First-principles data

Calculations on LiBiSnCl6 in P-31c with r2SCAN+rVV10 shifted to the HSE06 gap yield a refractive index at 589 nm (E ⊥ c) of 2.22 and a refractive index nc at 589 nm of 2.21.

With r2SCAN shifted to the HSE06 gap, we obtain for La2Cu2O5 in Pbam, orthorhombic a na(589 nm) of 2.47, a refractive index for 589 nm light polarised parallel to the b-axis of 2.42 and a refractive index nc at 589 nm of 2.94.

With r2SCAN shifted to the HSE06 gap, we obtain for LiBaMg2AlSi3O10F2 in P1, triclinic a refractive index for 589 nm light polarised at an angle of 25° to the a-axis of 1.60, a RI at 589 nm (vibration direction 55° from b) of 1.60 and a n(589 nm) nearly ⊥ ab of 1.61.

Calculations on Pb2CoPoO6 in P-1, triclinic with r2SCAN+U shifted to the HSE06 gap yield a refractive index n for 589 nm light polarised at 28° to the c axis of 3.21, a refractive index for 589 nm light polarised at an angle of 45° to the a-axis of 3.23 and a refractive index at 589 nm in another direction 45° from the a axis of 3.37.

Calculations on C28H16Cd2N4O8 in P-1, triclinic with r2SCAN+rVV10 shifted to the HSE06 gap yield a refractive index n for 589 nm light polarised at 51° to the c axis of 1.63, a RI at 589 nm (vibration direction 42° from b) of 1.90 and a refractive index for 589 nm light polarised at an angle of 48° to the a-axis of 2.19.

Calculations on boyleite (ZnSO4·4H2O) with r2SCAN+rVV10 shifted to the HSE06 gap yield a refractive index (589 nm, nearly ⊥ bc plane) of 1.55, a refractive index n for 589 nm light polarised at 7° to the c axis of 1.56 and a refractive index for 589 nm light polarised parallel to the b-axis of 1.57.

Calculations on Fr2MnV2O6Br2 in Cmm2, orthorhombic with r2SCAN+U shifted to the HSE06 gap yield a na(589 nm) of 1.87, a refractive index for 589 nm light polarised parallel to the b-axis of 1.96 and a refractive index nc at 589 nm of 1.93.

Calculations on TlMgScCl6 in P-31c, trigonal with r2SCAN+rVV10 shifted to the HSE06 gap yield a refractive index at 589 nm (E ⊥ c) of 1.82 and a refractive index nc at 589 nm of 1.84.

With r2SCAN shifted to the HSE06 gap, we obtain for NdGaGe2O7 in P21/c a refractive index for 589 nm light polarised at an angle of 42° to the a-axis of 1.83, a refractive index n for 589 nm light polarised at 14° to the c axis of 1.85 and a refractive index for 589 nm light polarised parallel to the b-axis of 1.89.

Calculations on InTa2F11 in Ibam, orthorhombic with r2SCAN shifted to the HSE06 gap yield a na(589 nm) of 1.56, a refractive index for 589 nm light polarised parallel to the b-axis of 1.61 and a refractive index nc at 589 nm of 1.61.

With r2SCAN+U shifted to the HSE06 gap, we obtain for AgFeF4 in Pmna, orthorhombic a na(589 nm) of 1.66, a refractive index for 589 nm light polarised parallel to the b-axis of 1.79 and a refractive index nc at 589 nm of 1.73.

With r2SCAN shifted to the HSE06 gap, we obtain for CaTi2O5 in Pmmn, orthorhombic a na(589 nm) of 1.96, a refractive index for 589 nm light polarised parallel to the b-axis of 1.99 and a refractive index nc at 589 nm of 2.09.

With r2SCAN shifted to the HSE06 gap, we obtain for CsCaPdF6 in Imma, orthorhombic a na(589 nm) of 1.63, a refractive index for 589 nm light polarised parallel to the b-axis of 1.91 and a refractive index nc at 589 nm of 1.65.

With r2SCAN shifted to the HSE06 gap, we obtain for Bi2CuPtO6 in P2_1/c, monoclinic a n(589 nm) nearly ⊥ ab of 2.78, a RI at 589 nm (vibration direction 13° from b) of 3.42 and a refractive index for 589 nm light polarised at an angle of 13° to the a-axis of 3.53.

With r2SCAN+rVV10 shifted to the HSE06 gap, we obtain for niobium oxide trichloride in P-42_1m, tetragonal a refractive index at 589 nm (E ⊥ c) of 2.19 and a refractive index nc at 589 nm of 2.11.

With r2SCAN+rVV10 shifted to the HSE06 gap, we obtain for KMgZnBr5 in C2/c, monoclinic a refractive index for 589 nm light polarised at an angle of 5° to the a-axis of 1.82, a refractive index for 589 nm light polarised parallel to the b-axis of 1.83 and a n(589 nm) nearly ⊥ ab of 1.85.

Calculations on C20H10N4O4 in Cmce, orthorhombic with r2SCAN+rVV10 shifted to the HSE06 gap yield a na(589 nm) of 2.09, a refractive index for 589 nm light polarised parallel to the b-axis of 1.99 and a refractive index nc at 589 nm of 1.67.

Calculations on Sr4BiTe2Br in I4/mmm, tetragonal with r2SCAN shifted to the HSE06 gap with spin–orbit coupling yield a refractive index at 589 nm (E ⊥ c) of 2.84 and a refractive index nc at 589 nm of 2.77.

Calculations on synchysite-(Ce) (CaCe(CO3)2F) with r2SCAN+U shifted to the HSE06 gap yield a refractive index for 589 nm light polarised parallel to the b-axis of 1.62, a na(589 nm) of 1.62 and a RI (λ = 589 nm, ⊥ ab plane) of 1.71.

With r2SCAN+rVV10 shifted to the HSE06 gap, we obtain for RbNaLiAs in R3m a refractive index at 589 nm (E ⊥ c) of 2.71 and a refractive index nc at 589 nm of 3.24.

With r2SCAN+U shifted to the HSE06 gap, we obtain for W3O8 in P2/c, monoclinic a refractive index (589 nm, nearly ⊥ bc plane) of 2.53, a refractive index for 589 nm light polarised parallel to the b-axis of 2.63 and a refractive index n for 589 nm light polarised at 5° to the c axis of 2.71.

With r2SCAN+rVV10 shifted to the HSE06 gap, we obtain for Sb4SiTe7 in P-3m1, trigonal a refractive index at 589 nm (E ⊥ c) of 3.94 and a refractive index nc at 589 nm of 4.87.

With r2SCAN+rVV10 shifted to the HSE06 gap, we obtain for CsCuCl6 in P-1, triclinic a RI at 589 nm (vibration direction 18° from b) of 1.64, a refractive index for 589 nm light polarised at an angle of 50° to the a-axis of 2.14 and a refractive index n for 589 nm light polarised at 38° to the c axis of 2.39.

Calculations on CrVO5 in Pnma, orthorhombic with r2SCAN+U shifted to the HSE06 gap yield a na(589 nm) of 2.58, a refractive index for 589 nm light polarised parallel to the b-axis of 2.76 and a refractive index nc at 589 nm of 2.63.

Calculations on NaInNpCl6 in P-31c, trigonal with r2SCAN+rVV10 shifted to the HSE06 gap yield a refractive index at 589 nm (E ⊥ c) of 2.23 and a refractive index nc at 589 nm of 2.27.

Calculations on KBC4N4 in I4_1/a, tetragonal with r2SCAN shifted to the HSE06 gap yield a refractive index at 589 nm (E ⊥ c) of 1.58 and a refractive index nc at 589 nm of 1.56.

With r2SCAN+U shifted to the HSE06 gap, we obtain for YMn3(BO3)4 in R3 a refractive index at 589 nm (E ⊥ c) of 2.14 and a refractive index nc at 589 nm of 2.07.

With r2SCAN shifted to the HSE06 gap, we obtain for Ac2O2(SO4) in C2/c, monoclinic an index of refraction for 589 nm light polarized perpendicular to the bc-plane of 1.83, a refractive index nc at 589 nm of 1.85 and a refractive index for 589 nm light polarised parallel to the b-axis of 1.85.

Calculations on NaLiGaBr3 in P21/m with r2SCAN+rVV10 shifted to the HSE06 gap yield a refractive index n for 589 nm light polarised at 27° to the c axis of 1.94, a refractive index for 589 nm light polarised at an angle of 15° to the a-axis of 1.98 and a refractive index for 589 nm light polarised parallel to the b-axis of 1.98.

Calculations on NaCuZrCl6 in P-31c, trigonal with r2SCAN+rVV10 shifted to the HSE06 gap yield a refractive index at 589 nm (E ⊥ c) of 2.08 and a refractive index nc at 589 nm of 1.89.

With r2SCAN shifted to the HSE06 gap, we obtain for ReP2O7 in P2_1, monoclinic a n(589 nm) nearly ⊥ ab of 1.73, a refractive index for 589 nm light polarised parallel to the b-axis of 1.77 and a refractive index for 589 nm light polarised at an angle of 9° to the a-axis of 1.79.

Calculations on Yb2Si2O7 in C2/m with r2SCAN shifted to the HSE06 gap yield a refractive index n for 589 nm light polarised at 12° to the c axis of 1.65, a refractive index for 589 nm light polarised parallel to the b-axis of 1.69 and a refractive index for 589 nm light polarised at an angle of 25° to the a-axis of 1.70. In experiments on Yb2Si2O7 (C2/m), the refractive index is 1.723 (keiviite-(Yb), thortveitite type, single crystal, at 589 nm, least principal value, natural mineral, some Y substitution).